Relaxed structures from a DFT study of a C vacancy near the interface of Al2O3 on 4H-SiC(0001)

They can include metastable forms and reference structures, such as a clean host or a free molecule. Learned potentials proposed many of the starting structures, and made any amorphous part.

A periodic cell (Al50C74H4O81Si75, charge -1, net moment 1 μB), relaxed in r2SCAN:
284
Lattice="11.0974 0 0 -0.4268 11.0892 0 0.2194 0.2714 24.2736" pbc="T T T"
C 8.165 0.768 0.116
C 10.31 3.044 0.19
C 7.301 3.724 0.208
C 4.267 4.42 0.175
C 6.467 6.635 0.224
C 0.428 8.186 0.202
C 5.576 9.605 0.179
C 0.048 0.064 0.286
C 5.163 1.496 0.314
C 3.414 7.492 0.271
C 8.67 8.886 0.255
C 2.577 10.456 0.286
C 2.2 2.317 0.376
C 1.276 5.214 0.368
C 9.442 5.957 0.411
Si 6.474 0.241 0.806
Si 8.593 2.493 0.782
Si 5.594 3.252 0.844
Si 4.721 6.171 0.774
Si 6.885 8.375 0.797
Si 0.443 1.816 0.875
Si 7.716 5.429 0.903
Si 1.686 6.994 0.872
Si 3.913 9.184 0.903
Si 0.863 9.874 0.887
Si 8.991 10.654 0.855
Si 3.48 1.054 0.985
Si 2.62 4.039 1.003
Si 10.684 4.713 1.03
Si 9.909 7.669 0.995
C 6.461 0.274 2.723
C 8.582 2.488 2.711
C 5.588 3.255 2.749
C 4.712 6.211 2.714
C 6.906 8.413 2.718
C 3.463 1.048 2.827
C 0.478 1.779 2.768
C 2.597 4.017 2.845
C 10.684 4.683 2.839
C 7.717 5.452 2.783
C 1.731 6.955 2.767
C 9.878 7.679 2.839
C 3.885 9.188 2.773
C 0.91 9.908 2.772
C 9.019 10.639 2.75
Si 1.745 0.544 3.417
Si 9.858 1.277 3.39
Si 6.877 2.008 3.363
Si 3.894 2.787 3.436
Si 0.884 3.493 3.449
Si 8.97 4.199 3.416
Si 6 4.989 3.39
Si 3.004 5.763 3.43
Si 8.178 7.179 3.425
Si 5.183 7.932 3.364
Si 2.18 8.676 3.417
Si 10.301 9.408 3.427
Si 7.315 10.138 3.379
Si 4.336 10.896 3.414
Si 0.035 6.4 3.506
C 1.754 0.582 5.306
C 9.861 1.281 5.291
C 6.863 2.018 5.273
C 3.877 2.804 5.319
C 0.872 3.528 5.322
C 8.942 4.197 5.296
C 5.981 5.011 5.29
C 2.918 5.8 5.323
C 8.267 7.177 5.309
C 5.203 7.945 5.275
C 2.231 8.752 5.3
C 10.329 9.422 5.303
C 7.319 10.146 5.28
C 4.332 10.919 5.301
Si 6.464 0.295 5.912
Si 3.466 1.064 5.923
Si 0.461 1.8 5.932
Si 8.564 2.498 5.921
Si 5.598 3.276 5.916
Si 2.57 4.047 5.934
Si 10.636 4.797 5.879
Si 7.725 5.486 5.917
Si 4.69 6.251 5.928
Si 6.943 8.411 5.92
Si 3.925 9.19 5.925
Si 0.921 9.941 5.928
Si 9.029 10.63 5.916
Si 1.585 7.129 5.997
Si 10.166 7.607 5.966
C 6.456 0.299 7.802
C 3.47 1.055 7.81
C 0.481 1.784 7.818
C 8.574 2.517 7.814
C 5.612 3.276 7.807
C 2.609 4.017 7.823
C 10.716 4.746 7.817
C 7.742 5.489 7.807
C 4.747 6.233 7.82
C 9.89 7.707 7.846
C 6.89 8.434 7.812
C 3.905 9.184 7.827
C 0.921 9.914 7.824
C 9.018 10.656 7.807
C 1.776 6.976 7.884
Si 8.152 0.788 8.437
Si 5.184 1.546 8.422
Si 2.192 2.289 8.441
Si 10.289 3.016 8.425
Si 4.324 4.506 8.437
Si 9.451 5.993 8.449
Si 8.598 8.924 8.439
Si 10.732 11.139 8.436
Si 7.317 3.782 8.45
Si 1.325 5.244 8.455
Si 6.467 6.709 8.454
Si 3.475 7.459 8.471
Si 0.486 8.189 8.488
Si 5.613 9.664 8.46
Si 2.621 10.422 8.454
C 8.127 0.787 10.338
C 5.183 1.559 10.299
C 10.274 2.995 10.319
C 4.331 4.497 10.338
C 9.462 6.006 10.329
C 6.474 6.707 10.349
C 8.58 8.944 10.328
C 10.734 11.127 10.326
C 2.202 2.29 10.358
C 7.327 3.802 10.373
C 1.331 5.217 10.371
C 3.471 7.455 10.378
C 0.492 8.182 10.384
C 5.597 9.663 10.375
C 2.619 10.433 10.367
Si 0.477 1.773 10.904
Si 8.56 2.509 10.895
Si 5.626 3.276 10.92
Si 2.626 4.014 10.946
Si 10.696 4.735 10.948
Si 9.003 10.661 10.911
Si 6.414 0.305 10.981
Si 3.493 1.077 10.957
Si 7.795 5.544 11.039
Si 4.772 6.225 10.958
Si 1.76 6.93 10.977
Si 9.863 7.73 10.973
Si 6.882 8.427 11.004
Si 3.889 9.176 10.97
Si 0.915 9.9 10.97
H 0.509 1.727 12.381
O 10.596 4.673 12.535
H 4.744 6.18 12.451
O 6.19 0.373 12.619
O 3.636 1.17 12.64
O 8.435 2.448 12.563
O 5.613 3.206 12.597
O 2.778 4.028 12.633
O 1.839 6.878 12.648
O 9.748 7.905 12.633
O 6.913 8.285 12.606
O 3.764 9.276 12.627
O 0.896 9.719 12.623
O 9.076 10.744 12.55
O 8.015 5.694 12.68
Al 4.253 10.852 13.481
Al 4.019 2.921 13.555
Al 9.347 4.132 13.65
Al 8.118 7.433 13.563
Al 9.563 1.066 13.748
Al 6.905 2.362 13.742
Al 2.012 8.503 13.683
Al 10.156 9.453 13.698
Al 2.551 5.443 13.924
O 10.319 2.642 14.138
O 10.47 11.139 14.425
O 7.963 1.037 14.61
O 5.133 1.957 14.636
O 7.732 3.774 14.594
O 8.69 8.923 14.627
O 2.716 10.157 14.612
O 3.936 4.411 14.73
O 2.88 7.104 14.738
O 0.467 8.775 14.783
O 2.026 1.693 14.882
Al 1.09 11.066 14.864
O 1.266 4.57 14.962
O 9.759 5.248 15.049
Al 0.701 2.821 15.05
O 5.154 10.474 15.141
O 7.617 6.829 15.243
Al 7.939 5.144 15.725
Al 6.688 11.191 15.783
Al 0.134 5.508 15.976
Al 3.823 9.626 16.068
Al 4.738 1.39 16.246
Al 8.14 8.391 16.226
Al 4.438 4.41 16.417
Al 2.838 7.176 16.494
O 10.952 2.405 16.631
O 0.972 6.903 16.632
Al 0.367 8.631 16.609
O 0.585 10.688 16.618
O 6.228 4.396 16.762
O 4.531 8.012 16.827
O 6.397 1.393 16.895
O 2.313 8.896 16.859
O 7.361 10.021 16.904
O 3.471 11.134 17.029
O 4.05 2.789 17.134
O 9.697 8.466 17.155
O 8.882 5.071 17.315
O 3.25 5.546 17.27
Al 0.227 0.956 17.556
O 0.34 4.716 17.636
Al 6.843 2.959 17.694
Al 10.032 3.58 17.749
O 7.283 7.449 17.718
Al 1.918 10.458 17.856
O 8.523 2.635 18.088
Al 5.62 7.781 18.213
O 1.839 1.118 18.372
Al 1.873 5.18 18.414
Al 8.634 6.48 18.36
O 9.649 11.232 18.534
Al 3.279 2.125 18.577
O 0.576 9.071 18.616
Al 7.116 10.314 18.688
O 5.535 9.486 18.889
Al 9.895 9.076 18.986
O 10.629 2.62 19.227
O 2.378 3.567 19.199
Al 9.143 1.466 19.398
O 6.151 3.462 19.357
O 9.818 7.236 19.419
O 2.68 10.02 19.359
O 7.365 0.814 19.548
O 4.598 1.191 19.473
O 5.349 6.462 19.52
O 8.177 9.293 19.609
O 1.69 6.446 19.68
Al 4.3 10.471 19.678
O 8.123 5.508 19.76
Al 1.777 8.426 19.832
Al 6.464 5.118 19.948
Al 1.011 2.837 20.104
Al 5.912 2.05 20.458
O 3.386 8.143 20.59
Al 9.428 6.281 20.923
O 10.199 9.705 20.926
O 1.514 1.367 21.035
Al 4.416 6.9 21.074
O 9.614 1.163 21.195
O 0.672 4.184 21.17
Al 1.498 5.813 21.428
Al 8.516 9.179 21.409
O 4.515 10.331 21.439
Al 11.15 0.259 21.482
O 1.362 9.082 21.519
O 4.418 2.557 21.601
O 3.416 5.47 21.597
O 11.018 6.844 21.729
O 8.274 7.388 21.707
O 7.202 2.335 21.786
O 6.441 5.142 21.782
O 5.731 7.88 21.85
O 9.245 4.684 22.002
Al 3.021 9.334 22.043
O 7.268 10.357 21.959
Al 2.979 1.439 22.127
Al 8.259 0.938 22.383
Al 7.655 3.952 22.521
Al -0.003 8.513 22.543
Al 5.755 9.596 22.491
Al 3.93 4.065 22.622
Al 6.879 6.782 22.575
Al 10.839 4.186 22.722
O 2.75 10.958 23.029
O 0.385 0.321 23.133
O 3.519 8.029 23.109
O 9.366 9.135 23.107
O 2.596 2.816 23.171
O 1.223 5.247 23.207
H 5.359 1.759 23.493
H 9.704 6.289 23.598

A periodic cell (Al50C74H4O81Si75, charge -1, net moment 1 μB), relaxed in r2SCAN:
284
Lattice="11.0974 0 0 -0.4268 11.0892 0 0.2194 0.2714 24.2736" pbc="T T T"
C 8.201 0.798 0.13
C 10.348 3.09 0.25
C 7.335 3.743 0.222
C 4.303 4.429 0.169
C 6.518 6.651 0.218
C 3.476 7.509 0.209
C 0.464 8.205 0.188
C 5.618 9.625 0.174
C 0.075 0.095 0.293
C 5.194 1.511 0.312
C 8.711 8.906 0.277
C 2.607 10.47 0.27
C 2.227 2.331 0.374
C 1.319 5.235 0.361
C 9.49 5.979 0.447
Si 6.507 0.262 0.809
Si 8.629 2.524 0.812
Si 5.627 3.264 0.846
Si 4.771 6.182 0.752
Si 1.759 7.019 0.798
Si 6.923 8.394 0.798
Si 0.473 1.841 0.901
Si 7.76 5.446 0.915
Si 3.951 9.2 0.879
Si 0.888 9.896 0.874
Si 9.021 10.68 0.868
Si 3.507 1.067 0.976
Si 2.655 4.048 0.998
Si 9.96 7.689 1.021
Si 10.742 4.76 1.092
C 1.861 6.989 2.646
C 6.489 0.296 2.726
C 8.623 2.531 2.742
C 5.618 3.263 2.75
C 4.774 6.215 2.686
C 6.941 8.427 2.718
C 3.483 1.052 2.819
C 0.503 1.804 2.79
C 2.632 4.015 2.836
C 7.762 5.468 2.798
C 3.923 9.206 2.75
C 0.925 9.925 2.759
C 9.038 10.664 2.764
C 10.767 4.776 2.934
C 9.945 7.692 2.885
Si 5.206 7.937 3.349
Si 1.763 0.551 3.421
Si 9.879 1.3 3.409
Si 6.909 2.028 3.374
Si 3.922 2.784 3.434
Si 6.041 4.991 3.389
Si 3.077 5.755 3.383
Si 8.209 7.193 3.428
Si 2.214 8.692 3.374
Si 10.316 9.434 3.44
Si 7.33 10.155 3.383
Si 4.357 10.906 3.406
Si 0.924 3.513 3.488
Si 9.036 4.252 3.46
Si 0.265 6.533 3.507
C 1.746 0.54 5.309
C 9.855 1.291 5.308
C 6.873 2.018 5.283
C 3.89 2.764 5.316
C 9 4.246 5.341
C 5.999 4.991 5.287
C 2.985 5.73 5.268
C 8.171 7.193 5.316
C 5.165 7.932 5.259
C 2.143 8.655 5.257
C 10.278 9.438 5.32
C 7.296 10.148 5.283
C 4.307 10.884 5.292
C 0.895 3.486 5.354
Si 1.433 6.868 5.707
Si 6.439 0.287 5.913
Si 3.453 1.033 5.92
Si 0.463 1.771 5.947
Si 8.575 2.518 5.941
Si 5.598 3.261 5.918
Si 2.596 4.011 5.926
Si 7.714 5.478 5.934
Si 4.692 6.221 5.905
Si 6.872 8.424 5.921
Si 3.85 9.14 5.897
Si 0.896 9.89 5.918
Si 8.995 10.649 5.93
Si 10.716 4.772 6.029
Si 9.896 7.673 6.009
C 1.653 6.915 7.74
C 6.415 0.279 7.803
C 3.44 1.032 7.807
C 0.454 1.758 7.834
C 8.544 2.503 7.833
C 5.586 3.259 7.81
C 2.585 3.993 7.82
C 7.703 5.478 7.82
C 4.705 6.212 7.799
C 6.836 8.425 7.812
C 3.845 9.155 7.796
C 0.88 9.885 7.812
C 8.975 10.648 7.818
C 10.67 4.692 7.904
C 9.807 7.709 7.877
Si 8.108 0.775 8.446
Si 5.149 1.528 8.424
Si 2.166 2.265 8.445
Si 4.293 4.485 8.432
Si 3.378 7.422 8.384
Si 0.436 8.154 8.446
Si 5.551 9.64 8.449
Si 2.576 10.397 8.44
Si 10.697 11.113 8.438
Si 10.252 2.973 8.47
Si 7.285 3.767 8.463
Si 1.287 5.215 8.453
Si 9.405 5.974 8.476
Si 6.416 6.699 8.454
Si 8.532 8.927 8.465
C 8.083 0.769 10.348
C 5.148 1.541 10.3
C 4.298 4.475 10.333
C 9.419 5.989 10.346
C 3.401 7.426 10.312
C 8.527 8.933 10.346
C 10.695 11.1 10.326
C 2.17 2.267 10.363
C 10.24 2.959 10.357
C 7.294 3.787 10.384
C 1.299 5.192 10.371
C 6.427 6.693 10.351
C 0.451 8.151 10.356
C 5.542 9.637 10.363
C 2.577 10.414 10.353
Si 0.451 1.74 10.919
Si 8.521 2.489 10.914
Si 5.593 3.257 10.924
Si 2.595 3.992 10.947
Si 4.714 6.213 10.926
Si 3.831 9.143 10.937
Si 8.963 10.647 10.921
Si 6.368 0.276 10.978
Si 3.461 1.053 10.958
Si 10.662 4.713 10.955
Si 1.716 6.905 10.963
Si 9.823 7.715 10.971
Si 6.831 8.412 11.012
Si 0.876 9.87 10.951
Si 7.75 5.532 11.051
H 0.505 1.676 12.395
H 4.658 6.203 12.42
O 10.57 4.673 12.544
O 6.147 0.31 12.611
O 3.611 1.139 12.642
O 8.399 2.44 12.579
O 5.585 3.187 12.601
O 2.754 4.006 12.634
O 1.816 6.863 12.635
O 9.721 7.897 12.632
O 6.87 8.275 12.615
O 3.704 9.223 12.603
O 0.863 9.689 12.605
O 9.054 10.74 12.558
O 7.974 5.694 12.689
Al 4.223 10.801 13.468
Al 3.991 2.895 13.562
Al 8.091 7.434 13.566
Al 9.334 4.126 13.664
Al 2.007 8.489 13.659
Al 10.15 9.445 13.692
Al 9.545 1.058 13.755
Al 6.885 2.378 13.767
Al 2.543 5.434 13.915
O 10.304 2.634 14.138
O 10.464 11.135 14.422
O 7.942 1.036 14.613
O 5.129 1.963 14.646
O 7.723 3.78 14.609
O 8.681 8.921 14.626
O 2.713 10.15 14.601
O 3.923 4.402 14.727
O 2.873 7.096 14.726
O 0.467 8.776 14.778
O 2.022 1.693 14.87
Al 1.085 11.061 14.859
Al 0.693 2.818 15.043
O 1.256 4.566 14.956
O 9.751 5.244 15.061
O 5.149 10.454 15.134
O 7.608 6.832 15.254
Al 7.93 5.149 15.74
Al 6.675 11.181 15.783
Al 0.133 5.508 15.975
Al 3.824 9.621 16.069
Al 8.142 8.395 16.231
Al 4.732 1.393 16.253
Al 4.434 4.409 16.411
Al 2.84 7.173 16.484
O 10.954 2.41 16.63
O 0.973 6.904 16.628
Al 0.373 8.633 16.602
O 0.589 10.688 16.614
O 6.223 4.395 16.763
O 4.532 8.006 16.83
O 6.391 1.389 16.899
O 2.316 8.894 16.859
O 7.369 10.025 16.906
O 3.471 11.13 17.026
O 4.044 2.792 17.137
O 9.704 8.474 17.156
O 8.874 5.074 17.327
O 3.248 5.546 17.264
Al 0.232 0.959 17.549
O 0.339 4.723 17.637
Al 6.844 2.957 17.695
Al 10.031 3.585 17.749
O 7.29 7.457 17.731
Al 1.92 10.464 17.858
O 8.526 2.631 18.078
Al 5.622 7.781 18.222
O 1.842 1.126 18.363
Al 1.875 5.187 18.412
Al 8.64 6.485 18.372
O 9.661 11.241 18.537
Al 3.278 2.135 18.585
O 0.59 9.075 18.617
Al 7.131 10.316 18.692
O 5.547 9.495 18.88
Al 9.91 9.076 18.983
O 10.626 2.639 19.232
O 2.376 3.577 19.205
Al 9.15 1.474 19.398
O 6.169 3.468 19.363
O 9.836 7.239 19.419
O 2.681 10.05 19.371
O 4.607 1.206 19.468
O 5.365 6.462 19.53
O 7.374 0.819 19.552
O 8.202 9.308 19.621
O 1.703 6.451 19.683
Al 4.313 10.484 19.664
O 8.142 5.514 19.777
Al 1.801 8.424 19.822
Al 6.479 5.123 19.958
Al 1.007 2.852 20.11
Al 5.928 2.054 20.46
O 3.434 8.166 20.54
Al 9.455 6.283 20.928
O 10.232 9.715 20.949
O 1.525 1.379 21.026
Al 4.441 6.929 21.096
O 9.626 1.175 21.195
O 0.677 4.189 21.188
Al 1.514 5.814 21.43
Al 8.544 9.195 21.422
O 4.551 10.353 21.425
Al 11.162 0.281 21.49
O 1.398 9.049 21.517
O 4.432 2.569 21.598
O 3.432 5.493 21.608
O 11.038 6.843 21.735
O 8.326 7.404 21.718
O 7.218 2.347 21.795
O 6.465 5.154 21.793
O 5.798 7.901 21.821
O 9.266 4.693 22.025
Al 3.055 9.361 22.005
O 7.3 10.375 21.97
Al 2.988 1.456 22.119
Al 8.281 0.956 22.394
Al 7.674 3.962 22.534
Al 0.016 8.518 22.537
Al 5.782 9.607 22.484
Al 3.952 4.077 22.619
Al 6.924 6.796 22.569
Al 10.859 4.208 22.757
O 3.626 8.061 23.045
O 2.763 10.968 23.008
O 0.397 0.401 23.139
O 9.399 9.155 23.128
O 2.61 2.829 23.167
O 1.245 5.25 23.213
H 5.388 1.773 23.492
H 9.773 6.299 23.633

A periodic cell (Al50C74H4O81Si75, charge -1, net moment 1 μB), relaxed in r2SCAN:
284
Lattice="11.0974 0 0 -0.4268 11.0892 0 0.2194 0.2714 24.2736" pbc="T T T"
C 8.179 0.793 0.122
C 10.323 3.084 0.232
C 7.31 3.739 0.213
C 4.277 4.433 0.176
C 6.486 6.651 0.216
C 3.439 7.511 0.244
C 0.44 8.208 0.19
C 8.682 8.912 0.249
C 5.59 9.626 0.169
C 0.057 0.095 0.294
C 5.172 1.511 0.314
C 2.587 10.473 0.278
C 2.208 2.335 0.382
C 1.29 5.238 0.374
C 9.456 5.977 0.418
Si 6.486 0.26 0.805
Si 8.605 2.517 0.8
Si 5.603 3.264 0.846
Si 4.741 6.186 0.761
Si 1.715 7.021 0.842
Si 6.897 8.395 0.786
Si 0.452 1.846 0.9
Si 7.73 5.443 0.903
Si 3.928 9.204 0.889
Si 0.87 9.897 0.88
Si 9.003 10.677 0.86
Si 3.487 1.069 0.983
Si 2.629 4.056 1.007
Si 9.918 7.694 0.983
Si 10.703 4.756 1.072
C 6.474 0.291 2.722
C 8.598 2.516 2.728
C 4.74 6.223 2.697
C 1.789 6.992 2.718
C 6.915 8.429 2.705
C 3.468 1.058 2.826
C 0.485 1.818 2.793
C 5.595 3.263 2.751
C 2.606 4.032 2.849
C 7.729 5.462 2.783
C 9.882 7.709 2.821
C 3.906 9.209 2.758
C 0.915 9.929 2.767
C 9.03 10.659 2.758
C 10.711 4.766 2.903
Si 1.746 0.564 3.422
Si 9.866 1.294 3.402
Si 6.889 2.021 3.37
Si 3.898 2.794 3.438
Si 8.991 4.23 3.445
Si 6.013 4.992 3.387
Si 3.042 5.774 3.402
Si 8.176 7.189 3.41
Si 5.194 7.944 3.352
Si 2.204 8.705 3.393
Si 10.306 9.416 3.43
Si 7.324 10.149 3.377
Si 4.347 10.911 3.41
Si 0.887 3.544 3.484
Si 0.118 6.533 3.497
C 1.734 0.578 5.311
C 9.863 1.259 5.302
C 6.857 2.006 5.279
C 3.864 2.787 5.32
C 8.927 4.18 5.321
C 5.98 4.986 5.287
C 2.999 5.769 5.295
C 8.18 7.16 5.292
C 5.19 7.942 5.265
C 2.227 8.739 5.28
C 10.329 9.32 5.307
C 7.317 10.136 5.278
C 4.327 10.91 5.297
C 0.839 3.609 5.358
Si 6.459 0.283 5.912
Si 3.454 1.048 5.923
Si 0.448 1.824 5.944
Si 8.557 2.476 5.933
Si 5.587 3.259 5.918
Si 2.573 4.045 5.938
Si 7.695 5.46 5.92
Si 4.719 6.235 5.918
Si 1.684 7.04 5.882
Si 10.012 7.384 5.936
Si 6.912 8.407 5.912
Si 3.915 9.181 5.915
Si 0.902 9.907 5.922
Si 9.037 10.584 5.917
Si 10.54 4.865 6.02
C 6.446 0.277 7.802
C 3.46 1.037 7.81
C 0.473 1.768 7.828
C 8.566 2.492 7.828
C 5.602 3.257 7.809
C 2.604 4.002 7.825
C 7.728 5.467 7.814
C 4.742 6.215 7.813
C 1.753 6.943 7.82
C 9.876 7.663 7.829
C 6.879 8.415 7.808
C 3.894 9.165 7.816
C 0.911 9.89 7.815
C 9.013 10.63 7.805
C 10.693 4.7 7.897
Si 8.142 0.762 8.439
Si 5.175 1.525 8.423
Si 2.185 2.271 8.445
Si 4.318 4.488 8.437
Si 3.455 7.437 8.443
Si 8.594 8.897 8.429
Si 2.61 10.401 8.447
Si 10.726 11.115 8.431
Si 10.276 2.978 8.463
Si 7.307 3.759 8.458
Si 1.313 5.22 8.459
Si 9.432 5.966 8.481
Si 6.457 6.691 8.457
Si 0.471 8.158 8.453
Si 5.601 9.642 8.456
C 8.116 0.762 10.34
C 5.175 1.538 10.3
C 4.324 4.477 10.338
C 8.572 8.92 10.321
C 10.726 11.103 10.321
C 2.194 2.271 10.361
C 10.264 2.963 10.352
C 7.319 3.781 10.381
C 1.324 5.198 10.373
C 9.445 5.986 10.351
C 6.462 6.687 10.353
C 3.453 7.433 10.355
C 0.482 8.153 10.36
C 5.584 9.638 10.37
C 2.609 10.413 10.36
Si 0.474 1.743 10.916
Si 8.547 2.483 10.907
Si 5.617 3.255 10.924
Si 2.619 3.995 10.948
Si 4.757 6.209 10.949
Si 8.995 10.639 10.908
Si 6.402 0.279 10.98
Si 3.486 1.056 10.958
Si 10.688 4.713 10.958
Si 1.749 6.91 10.97
Si 9.855 7.71 10.972
Si 6.874 8.408 11.002
Si 3.874 9.152 10.959
Si 0.905 9.872 10.954
Si 7.78 5.524 11.053
H 0.523 1.681 12.392
H 4.717 6.177 12.443
O 10.596 4.667 12.546
O 9.072 10.729 12.548
O 6.175 0.334 12.615
O 3.629 1.149 12.641
O 8.418 2.426 12.572
O 5.604 3.189 12.601
O 2.77 4.011 12.635
O 1.835 6.865 12.641
O 9.746 7.893 12.632
O 6.911 8.271 12.604
O 3.744 9.245 12.618
O 0.886 9.691 12.607
O 8.006 5.677 12.694
Al 4.244 10.823 13.476
Al 4.008 2.903 13.56
Al 8.117 7.426 13.567
Al 9.555 1.058 13.745
Al 9.343 4.132 13.659
Al 2.014 8.493 13.671
Al 10.16 9.445 13.69
Al 6.9 2.363 13.757
Al 2.55 5.436 13.92
O 10.312 2.635 14.136
O 10.473 11.135 14.415
O 7.956 1.03 14.612
O 5.133 1.953 14.642
O 7.732 3.771 14.605
O 8.695 8.915 14.625
O 2.717 10.154 14.604
O 3.932 4.404 14.729
O 2.88 7.098 14.733
O 0.472 8.773 14.779
O 2.027 1.695 14.874
Al 1.091 11.065 14.86
Al 0.697 2.819 15.045
O 1.263 4.567 14.96
O 9.757 5.246 15.057
O 5.156 10.456 15.136
O 7.614 6.828 15.248
Al 7.933 5.143 15.735
Al 6.681 11.184 15.783
Al 0.136 5.508 15.976
Al 3.825 9.623 16.067
Al 8.143 8.392 16.227
Al 4.734 1.394 16.253
Al 4.436 4.411 16.415
Al 2.84 7.175 16.489
O 10.954 2.41 16.63
O 0.974 6.904 16.631
Al 0.371 8.632 16.604
O 0.587 10.689 16.612
O 6.226 4.395 16.762
O 4.532 8.009 16.829
O 6.393 1.39 16.897
O 2.315 8.896 16.856
O 7.366 10.022 16.903
O 3.473 11.131 17.025
O 4.046 2.793 17.138
O 9.702 8.471 17.154
O 8.877 5.074 17.323
O 3.25 5.547 17.268
Al 0.23 0.958 17.549
O 0.339 4.722 17.637
Al 6.843 2.957 17.695
Al 10.031 3.585 17.749
O 7.287 7.455 17.723
Al 1.92 10.463 17.853
O 8.524 2.635 18.081
Al 5.622 7.784 18.216
O 1.841 1.123 18.363
Al 1.872 5.188 18.413
Al 8.639 6.486 18.365
O 9.655 11.241 18.533
Al 3.273 2.135 18.584
O 0.583 9.076 18.613
Al 7.123 10.319 18.686
O 5.541 9.494 18.883
Al 9.903 9.082 18.982
O 10.624 2.637 19.233
O 2.372 3.577 19.204
Al 9.146 1.474 19.397
O 6.159 3.469 19.36
O 9.827 7.243 19.42
O 2.683 10.036 19.359
O 7.369 0.82 19.547
O 4.6 1.204 19.471
O 5.355 6.466 19.523
O 8.189 9.305 19.61
O 1.694 6.452 19.683
Al 4.306 10.484 19.668
O 8.131 5.518 19.769
Al 1.788 8.431 19.825
Al 6.47 5.125 19.951
Al 1.003 2.855 20.113
Al 5.912 2.06 20.461
O 3.405 8.156 20.569
Al 9.439 6.289 20.926
O 10.216 9.72 20.93
O 1.517 1.38 21.029
Al 4.426 6.917 21.082
O 9.616 1.174 21.196
O 0.673 4.194 21.189
Al 1.504 5.821 21.433
Al 8.528 9.197 21.409
O 4.528 10.347 21.428
Al 11.154 0.279 21.49
O 1.377 9.079 21.514
O 4.417 2.57 21.601
O 3.421 5.487 21.604
O 11.026 6.852 21.731
O 8.299 7.406 21.714
O 7.204 2.346 21.79
O 6.45 5.155 21.786
O 5.759 7.897 21.833
O 9.252 4.695 22.014
Al 3.036 9.354 22.024
O 7.279 10.373 21.959
Al 2.974 1.455 22.128
Al 8.266 0.953 22.387
Al 7.66 3.963 22.527
Al 0.006 8.525 22.532
Al 5.765 9.609 22.482
Al 3.934 4.077 22.624
Al 6.898 6.796 22.568
Al 10.845 4.21 22.749
O 2.756 10.97 23.018
O 0.398 0.395 23.14
O 3.564 8.051 23.08
O 9.382 9.172 23.103
O 2.597 2.831 23.175
O 1.229 5.263 23.218
H 5.365 1.773 23.494
H 9.728 6.288 23.605
